First-principles data

r²SCAN on r²SCAN+rVV10 geometries gives the reaction Hf-O + H2 → Hf-H + H-O of one molecule with one Hf-O bond in amorphous HfO<sub>2</sub> network (attack at the Hf of one HfO7 unit, on a typical 2.17 Å bond whose leaving O is shared by 4 Hf at 101°, 106° and 130° to it) (remark: the same calculation in r2SCAN+rVV10 missed its lab check on reaction energies; a learned potential made the glass; other bonds change too; the search is unsure in glasses with a metal; the attacked bond doesn't fully break) an energy change on reaction, starting from the free gas and the gas-free glass (negative when favoured) of 2.16 eV.
rev-vdW-DF2 predicts that atomic O adsorbed on Ru(10-15) precovered with 8.9 O per nm² (1.35 nm² cell) (remark: the layer rearranges into a higher form than its reference, and a lower one may exist; the search may have missed a lower arrangement of the layer) has an adsorbate net charge from Bader charge analysis of -0.77 e, a ΔΦ<sub>ads</sub> of 0.04 eV and a wavenumber of the stiffest harmonic adsorbate mode of 541 cm^-1.
DFT-r2SCAN gives an O atom (bonded to 1 In, 1 Ga and 1 Zn; 3.29 Å from the defect) at an O vacancy holding one H (charge -1; as H on metal; the missing O was bonded to 2 In, 1 Ga and 1 Zn; nearest metals Zn at 1.8 Å, In at 1.8 Å, Zn at 2.5 Å, In at 2.7 Å and In at 3.5 Å) in amorphous phase of In-Ga-Zn-O with 4:1:1 cation stoichiometry (remark: such values missed their lab check; a learned potential made the glass; it may ionize in a larger cell; metals trap two of the electrons, and in HSE06 such forms are almost never as stable as charge +1) a C_Q (e²qQ/h) of ¹⁷O of 5.86 MHz and an asymmetry parameter η of the electric field gradient tensor of 0.51.
DFT-r2SCAN gives ZB Ga<sub>0.75</sub>Sc<sub>0.25</sub>N containing 4.17% lutetium (cation basis) (cell and ions relaxed to zero stress, single Ga<sub>34</sub>Sc<sub>12</sub>Lu<sub>2</sub>N<sub>48</sub> SQS cell) (remark: not checked against measurements) a total energy relative to the wurtzite structure of 61.5 meV per formula unit.
r²SCAN on r²SCAN+rVV10 geometries gives a C atom (in C2H6ClSi; bonded to 3 H and Si; one of 2 alike) of the adsorbed product of the step O-H* + SiMe3Cl → O-SiMe2Cl* + CH4 on SiO<sub>2</sub> (amorphous, 4.1 surface OH per nm²) (at a coverage of 0.69/nm²) (remark: one small patch, and a learned potential made the glass; the surface is metastable, as it has a lower form; the product may have lower forms) a Bader charge on C in the ground state of -0.76 e, a final-state partial charge on C from Bader analysis, including the charge of the core hole of -1.39 e, a Bader electron gain ΔN of the adsorbate in response to core ionization (overestimates the transferred charge) of 0.07 and a range of initial-state C 1s core-level shifts among like atoms (max − min) of 0.08 eV.
DFT-r2SCAN gives an O atom (bonded to 4 In; 3.65 Å from the defect) at an O vacancy (charge +2; the missing O was bonded to 3 In and 1 Ga; nearest metals Ga at 1.9 Å, In at 2.3 Å, In at 2.5 Å, In at 2.5 Å and In at 3.4 Å) in amorphous InGaO_x (In/Ga = 3/1) (remark: not checked against measurements; a learned potential made the glass; includes a lasting rearrangement of the glass; without the cell's charged background, about 0.2 eV higher per unit of positive charge; with the core hole its sign may differ) an initial-state O 1s core-level binding energy shift relative to the O average in the defect-free film of 0.41 eV and an initial-state contribution to the O 1s binding energy shift, referenced to the same atom with no defect present of 0.23 eV.
DFT-PBEsol gives a Ru dopant on an Al site in B2 nickel monoaluminide (remark: not checked against measurements) an isotropic elastic dipole (positive for lattice expansion) of 1.4 eV.
r²SCAN-D4/SMD//B3LYP-D4 predicts that aqueous Si-H bond oxidation with AcOOH as the oxidant in the SiH(GeH<sub>3</sub>)<sub>2</sub>-H cluster used to model SiGe (3 additional explicit water molecules, 1 M etchant, single-step oxidation) (remark: this method missed its lab check) has a G(reactant complex) − G(separated reactants) at 25 °C of 24.1 kJ mol⁻¹, a ΔG‡ vs separated reactants (Si–O and H–O formation, Si–H and O–O cleavage, transfer of 2 H, 25 °C) of 77.6 kJ mol⁻¹ and a ΔG(separated reactants → product complex) at 25 °C of -381.7 kJ mol⁻¹.